Calculated properties

crystal, case, method, longest intra-adsorbate Rh-O bond length [Å], longest intra-adsorbate C-O bond length [Å], longest intra-adsorbate Rh-C bond length [Å]
Rh(CH3C(O)CC(CH3)O)(acac) adsorbed on Al/Rh-terminated RhAl(110), acac: acetylacetonate, rev-vdW-DF2, 2.10, 1.38, 2.17